r²SCAN-D4//ωB97X-D3(BJ) run on homogeneous gas reaction RhH(PF₃)₄ + Cl → Rh(PF₃)₄ + HCl (abstraction by Cl) (remark: the same calculation in ωB97M-V missed its lab check on transition metals' reaction enthalpies) finished: enthalpy of reaction at 298 K = -113.8 kJ/mol
PBEsol ΔSCF on r²SCAN+rVV10 geometries run on bare Cu2O(111), surface O atom (bonded to 3 Cu, and to Si of the adsorbate; 0.1 Å above the adsorbate-free surface's top heavy atom) beside reacted SiCl4 (split into Cl3Si (on Cu and O) and Cl (on Cu)), coverage 0.81 per nm² (remark: its lab check passed, but had no case like this; another termination may be more stable; the surface is metastable, as it has a lower form; includes a rearrangement of the slab; other products may be lower) finished: O 1s BE (vs. E_vac of the adsorbate-free surface, one-point calibration to experiment) = 537.42 eV, O 1s binding energy shift relative to the substrate peak = 1.41 eV
ωB97M-V/SMD//B3LYP-D4 with no outer waters run on aqueous conversion of [Ti(H2PO4)(H3PO4)(OH)(H2O)3]²⁺ (octahedral, singlet, ligand bound by 2 phosphoryl O, protonated at phosphoryl O ×5) to [Ti(H3PO4)2(OH)2(H2O)2]²⁺ (octahedral, singlet, ligand bound by 2 phosphoryl O, protonated at phosphoryl O ×6), balanced by liquid water; ligand, in any protonation state: phosphate (remark: not checked against measurements) finished: ΔG°(25 °C) = 15.1 kJ/mol
r²SCAN+rVV10 run on amorphous SiOₓ with x = 1.75 (modelled as Si40O70), reaction Si-Si + HCl → Si-Cl + H-Si of one molecule with one Si-Si bond, at one 2.29 Å bond picked as typical, with the attacked Si bonded to 3 O and 1 Si, and the leaving Si to 3 O and 1 Si at angles of 108°, 109° and 111° to the bond, in the product (remark: the glass is a bond-switching model) finished: atoms-in-molecules (AIM) charge on the Si undergoing attack = 3.19 e, net Bader charge on the departing Si = 3.14 e, partial charge (Bader) on the molecule's Cl = -0.76 e, transferred-H Bader charge = -0.67 e
ωB97X-D3(BJ) run on ligand-exchange pathway from Ga(C₂H₅)₂F + Zn(C₂H₅)₂ to Ga(C₂H₅)₃ + Zn(C₂H₅)F in the gas phase finished: newly formed Ga–C bond distance in product 1 = 1.98 angstrom, Mayer bond order of the new Ga-C bond in the first product = 1.01, charge on Ga in the first product from Hirshfeld population analysis = 0.50 e, distance between the newly bonded Zn and F atoms in the second product = 1.76 angstrom, second-product Mayer bond order for the newly created Zn–F bond = 0.79, net charge on Zn in the second product from Hirshfeld population analysis = 0.56 e
r²SCAN run on 4H-silicon carbide, vanadium atom occupying a Si lattice site adjacent to a C vacancy, on the hexagonal C and hexagonal Si sites, net moment 1 μB at charge 0 and 0 μB at charge -1 (remark: the spin is unsure) finished: configuration-coordinate difference ΔQ between the q = 0 and q = -1 equilibrium geometries = 1.33 amu^½ Å, maximum displacement of any atom between the q = 0 and q = -1 geometries = 0.11 angstrom
r²SCAN run on near-interfacial arsenic vacancy in the Al₂O₃/In₀.₅Ga₀.₅As(110) system, 3.1 Å deep in In₀.₅Ga₀.₅As, measured from interface 1 (upper (110) face of In₀.₅Ga₀.₅As against Al₂O₃), 2 Ga + 2 In neighbours (remark: one site in one model; one charge is only metastable; the same calculation in HSE06 missed its lab check) finished: (+3/+2) charge transition level above the VBM of In₀.₅Ga₀.₅As = -0.26 eV
r²SCAN+rVV10 run on β-phase Si₃N₄ (0001) surface functionalized with NH₂ at 6.0 groups/nm² and NH at 6.0 groups/nm², etch step (*N)2(*NH)Hf(NH2) + HF(g) → (*N)2(*NH)HfF + NH3(g) (HF replacing NH2; Hf in place of the reacting Si atom; the site also has a dative bond to *NH), in-plane cell area of 1.50 nm² (remark: the saddle covers only a later part of the step; the saddle may be that of another motion) finished: change in surface-normal dipole per cell at the TS vs. the pre-reaction surface (outward positive) = -0.10 e Å
transition-state theory on RPBE//r²SCAN+rVV10 run on α-cristobalite SiO2(101) with 4.9 single silanols per nm², reaction O-AlMe2* + glycol → O-AlMe(OCH2CH2OH)* + CH4 (co-reactant's ligand exchange; following O-H* + AlMe3 → O-AlMe2* + CH4; the grafted Al is bonded to one O and one OH of the surface), 1.63 nm² cell (remark: r2SCAN+rVV10 missed its lab check on barriers) finished: base-10 log of the elementary-step rate constant, in s⁻¹, from the adsorbed initial state at 100 °C = -0.1, base-10 log of the elementary-step rate constant, in s⁻¹, from the adsorbed initial state at 200 °C = 2.4, base-10 log of the elementary-step rate constant, in s⁻¹, from the adsorbed initial state at 300 °C = 4.0, base-10 log of the elementary-step rate constant, in s⁻¹, from the adsorbed initial state at 400 °C = 5.1
r²SCAN run on amorphous In-Ga-Zn-O (In:Ga:Zn = 3:1:2), In atom (with a share of the trapped electrons; neighbours O at 2.23, 2.34, 2.36 and 2.60 Å; nearest metal In at 3.09 Å; 1.5 Å from the defect) at an O vacancy with one H 4.4 Å away (charge -1; as H on metal; the missing O was bonded to 3 In; the metals nearest to the vacant site are In at 1.5 Å, In at 2.2 Å, Ga at 2.5 Å, In at 2.7 Å and In at 3.5 Å) (remark: a learned potential made the glass; it may ionize in a larger cell; metals trap two of the electrons, and in HSE06 such forms are almost never as stable as charge +1; includes a lasting rearrangement of the glass) finished: number of s electrons gained within the atom's sphere on introducing the defect = 0.23
optB88-vdW on rev-vdW-DF2 geometries run on bare α-Al2O3(1-102), ordered monolayer of the carboxylic acid C11H5F17O2 (R-COOH → RCOO* + H*, R = 1H,1H,2H,2H-perfluorodecyl, H* on a surface anion), 2.74 molecules per nm², 2 per cell (remark: this kind of calculation missed its lab check; such changes were mostly too negative) finished: ΔΦ (vacuum level shift, no band bending) = -0.34 eV
r²SCAN run on NbN (niobium mononitride) [No. 187], interstitial O diffusion, at the highest-energy saddle point for 3D diffusion, O coordinated by 1 N and 2 Nb finished: shortest O-N interatomic distance = 1.67 angstrom, shortest O-Nb interatomic distance = 1.95 angstrom, shortest distance from O to any N site of the undistorted host lattice = 1.11 angstrom, oxygen hopping distance = 1.80 angstrom
LAK on r²SCAN geometries run on amorphous In-Zn-O with In:Zn = 5:1, O atom (bonded to 3 In and 1 Zn; to 4 In without the defect; 2.80 Å from the defect) at an O vacancy holding one H (charge +1; as H on metal; the missing O was bonded to 1 In and 2 Zn; nearest metals Zn at 1.8 Å, Zn at 1.9 Å, In at 2.0 Å, In at 3.2 Å and In at 3.7 Å) (remark: such values missed their lab check; a learned potential made the glass) finished: oxygen-17 quadrupolar coupling C_Q = -2.73 MHz
PBEsol on HSE06 geometries run on HfSiO₄ (hafnium orthosilicate) [No. 141], Al-Ti pair (Al_{Si}–Ti_{Hf}), charge 0, spin 1/2, about Cs symmetry, nucleus: Si with 4 O at 1.63 Å, 3.19 Å from the atom with the most spin finished: site spin magnetisation (Voronoi-cell integration) = -0.002 electrons
r²SCAN+rVV10 run on hydroxylated monoclinic HfO₂(1̄11) surface (2.3 terminal OH/nm², 2.3 bridging OH/nm²), C atom (in C3NiO3; bonded to O and Ni; one of 2 alike) of the adsorbed product of the step Ni(CO)4 → Ni(CO)3* + CO, surface coverage 0.76 nm⁻² (remark: the product may have lower forms) finished: r(C-O) = 1.14 angstrom, r(C-Ni) = 1.79 angstrom, height h above the top non-H atom of the adsorbate-free slab = 1.5 angstrom
HSE06 ΔSCF on r²SCAN+rVV10 geometries run on hydroxylated ZnO(101̄0) surface of wurtzite with 3.0 terminal OH, 3.0 bridging OH and 3.0 H₂O molecules per nm², C atom (in C5HF6O2; bonded to O and 2 C; one of 2 alike) of reacted hexafluoroacetylacetone (enol) (split into C5HF6O2 (on Zn) and H (on O)), surface coverage 0.75 nm⁻² (remark: its lab check passed, but had no case like this; other products may be lower; less sure, as electrons probably drifted into a level that the hole pulls down) finished: C 1s BE (vs. E_vac of the adsorbate-free surface, one-point calibration to experiment) = 292.53 eV
RPBE on rescaled r²SCAN geometries run on TiN (titanium mononitride) [No. 225], (100) cleavage with Si replacing N atoms at the fracture plane, Si coverage 2.79 nm⁻², i.e. 1 per 4 surface primitive cells, neutral supercell, 2.12 Å interplanar spacing at the cut, both fracture faces terminated by Ti and N (remark: not checked against measurements) finished: change in relaxed work of separation per Si atom (bulk-to-surface segregation energy, negative if embrittling) = -3.80 eV, relative change in relaxed work of separation with respect to the pure crystal = -81.7 %, Griffith work of fracture after relaxation (both fracture surfaces together) = 0.375 J/m²
r²SCAN+rVV10 run on hydrogenated amorphous silicon, with 10% H (modelled as H12Si108), reaction Si-Si + HBr → Si-Br + H-Si of one molecule with one Si-Si bond, at one 2.29 Å bond picked as typical, with the attacked Si bonded to 1 H and 3 Si, and the leaving Si to 4 Si at angles of 103°, 113° and 123° to the bond (remark: not checked against measurements; a learned potential made the glass; some cells of the glass have a lower form) finished: encounter complex energy relative to the infinitely separated molecule and glass = 1.15 eV
HSE06 on r²SCAN geometries run on amorphous Ga-Zn-O with Ga:Zn = 1:2, H atom (of a hydroxyl; nearest O at 0.981 and 1.87 Å; its O has Zn at 2.00 Å (which has 4 O), Zn at 2.05 Å (4 O), Zn at 2.34 Å (5 O)) at interstitial H (charge +1; as a hydroxyl; nearest metals Zn at 2.3 Å, Zn at 2.4 Å, Ga at 2.6 Å, Zn at 2.7 Å and Zn at 3.1 Å) (remark: such values missed their lab check, which had only other elements; a learned potential made the glass; includes a lasting rearrangement of the glass) finished: ²H quadrupolar coupling constant (C_Q) = 0.248 MHz, quadrupole asymmetry parameter η = 0.03
PBEsol ΔSCF on r²SCAN geometries run on Pt(111)-electrode/monoclinic HfO₂(010)/Pt(111)-electrode structure, added F atom (bonded to 2 Hf at 2.11 to 2.35 Å with an angle of 144°; 2.4 Å into the monoclinic HfO2(010) from the electrode's outer plane) at F on O's site (2.4 Å into the monoclinic HfO2(010) from the electrode's outer plane) in a stack (remark: atoms' shifts narrowly missed their lab check; one small model of the interface; the oxide's binding energies are probably too high) finished: F 1s XPS peak position in binding energy (EF = 0, calibrated to one measured peak) = 684.07 eV
r²SCAN+rVV10 run on Be/Ti co-doped rocksalt GaN with 16.7% Be and 16.7% Ti on the cation sites, zero external stress, random alloy modelled by one Ga₃₂Be₈Ti₈N₄₈ SQS (remark: this method missed its lab check) finished: ΔE vs. wurtzite (B4) = 614.8 meV per formula unit
r²SCAN run on interstitial O in amorphous In-Ga-Zn oxide (In:Ga:Zn = 3:2:1), mean over sites (remark: a learned potential made the glass; not checked against measurements; it may sooner change its charge at most sites; a lower hop is often missed) finished: lowest single-hop barrier (charge 0, the O-O bond passes to another pair of O) = 1.06 eV
r²SCAN+rVV10//rev-vdW-DF2 run on reaction Hf(N(CH3)2)4(NH2)* → Hf(HN(CH3)2)(N(CH3)2)3(NH)* on Hf/N-terminated HfN(100) (remark: the same calculation in rev-vdW-DF2 missed its lab check) finished: activation energy (Ea) relative to the adsorbed reactant state = 1.16 eV
transition-state theory with Eckart tunneling on ωB97M-V//ωB97X-D3(BJ) run on gas-phase protolysis Ni(CH2CHCH2)Cp + PH3 → Ni(CH2CHCH2)(PH2) + CpH (remark: this method missed its lab check on rates) finished: base-10 logarithm of the high-pressure-limit probability of reaction per collision at 100 °C = -19.4, base-10 logarithm of the high-pressure-limit probability of reaction per collision at 200 °C = -16.3, base-10 logarithm of the high-pressure-limit probability of reaction per collision at 300 °C = -14.2, base-10 logarithm of the high-pressure-limit probability of reaction per collision at 400 °C = -12.7
r²SCAN run on amorphous Ga-Zn-O with Ga:Zn = 5:1, Ga atom (bonded to 5 O at 1.90 to 1.98 Å), no defects, quench #3 (remark: such values missed their lab check; a learned potential made the glass) finished: ⁷¹Ga quadrupolar coupling constant C_Q = -13.8 MHz, quadrupole asymmetry parameter η = 0.85
optB86b-vdW on r²SCAN geometries run on HfB2 [P6/mmm], Mn migration by the vacancy mechanism, on Hf's site, paired with a vacancy of Hf (remark: the same calculation in r2SCAN missed its lab check; may not be converged with the cell's size) finished: Q at fixed vacancy concentration = 5.26 eV
LAK on r²SCAN geometries run on F-43m InSb containing 2.3×10²⁰ cm⁻³ of Te_Sb defects (1.56% of Sb sites), periodic doping, neutral charge state, lattice vectors held at pristine r2SCAN+rVV10 values, SOC off (remark: the same calculation in HSE06 missed its lab check) finished: optical bandgap increase with EF raised rigidly in the undoped host bands to give the same electron count = 0.809 eV, optical mass m_opt of the unperturbed host bands filled to the same electron concentration = 0.165 m0, unscreened free-carrier plasma energy from rigid filling of the undoped host's conduction bands to the same electron concentration = 1.37 eV
RPBE on rescaled r²SCAN geometries run on Au (gold) [No. 225], freestanding 0.71 nm thick membrane with (111) surface orientation, made, 3 atomic layers thick, top surface covered by an ordered fluorine overlayer at 6.8 atoms nm⁻² (remark: this method missed its lab check on elements' work functions) finished: mean work function φ (upper and lower surfaces) = 6.09 eV
rev-vdW-DF2 run on amorphous InGaZnO₄ with a surface OH density of 6.9 nm⁻², band of the Al-O stretch of O bonded to Al and two Zn (mixed with the skeletal bend at Zn bonded to four O; one mode per cell) at the reacting site before the step O-H* + O-AlCl2* → (O)2AlCl* + HCl (earlier: AlCl3 monomer binds at O-H and loses Cl as HCl), simulation cell of 1.2 nm² (remark: one small patch, and a learned potential made the glass; other bonds also changed, which the equation doesn't show) finished: average interatomic distance in the bonds that stretch = 1.742 angstrom
rev-vdW-DF2 run on Ni_Ti in TiSi₂(131) (C54 phase, Si/Ti termination, site depth 4.6 Å), c > b > a cell setting finished: perpendicular height of nickel measured from the outermost atoms of the clean surface = -4.63 angstrom, off-center displacement of Ni = 0.04 angstrom, nearest Ni–Si separation = 2.48 angstrom, net Bader charge of Ni = -0.21 e, maximum atomic displacement d_max in the host = 0.20 angstrom
PBE0-D3(BJ)/SMD//B3LYP-D4 with 12 explicit outer waters run on aqueous equilibrium [Fe(C4H4O6)(H2O)3] + 2 H2O ⇌ [Fe(C4H4O6)(OH)(H2O)4]⁻ + H⁺, ligand, in any protonation state: L-tartrate (remark: the same calculation in ωB97M-V/SMD missed its lab check; the method's mean absolute error on like measurements is 2.2 log units) finished: acidity constant pK_a at 25 °C = 10.2
RPBE run on (336̄5) twin boundary in TaN with the WC structure (remark: not checked against measurements; a lower structure may exist; the cut leaves faces that lie above the crystal's plain ones) finished: work of separation of the interface = 3.02 J/m²